First-principles data

Bi4 Mg5 Sr1 (space group P3̄m1, trigonal); r²SCAN + SOC; magnitude of the valence-band spin splitting 0.00 meV; valence-band linear Rashba/Dresselhaus spin-splitting coefficient 0.00 eV Å; conduction-band spin splitting Δ_c 0.00 meV; k-linear conduction-band spin-splitting coefficient 0.00 eV Å
S12 V7 (space group C2/m, monoclinic); r²SCAN+rVV10; N(E_F) 0.32 per eV per atom
GdMn3V4O12 (space group R-3); r²SCAN+U; electron effective mass m_n* (density of states) 3.0 m_e; N_c at 300 K 1.3e+20 per cm³; ΔE to next CB (same spin) 0.00 eV; energy offset to the CBM of the other spin channel 0.87 eV; effective mass of holes 8.0 m_e; density of states effective mass of holes 11 m_e
Ba2PbO3 (space group P-1); r²SCAN; m_e* 1.00 m_e
Y2FeIr4B4 (space group Fmmm), 193Ir Mössbauer spectrum; r²SCAN; mean IS (vs. metallic Ir) 0.36 mm/s
Cr1 O8 S2 Tl1 (space group P3̄, trigonal); HSE; calculated bandgap energy 4.84 eV
As4 Ca3 Pt2 Zn2 (space group P3̄m1, trigonal); r²SCAN; mean imaginary part of the interband dielectric function from 800 to 2500 nm 5.1
Fe6 Ga1 Y12 (space group Im3̄, cubic); r²SCAN; E_f 0.01 eV/atom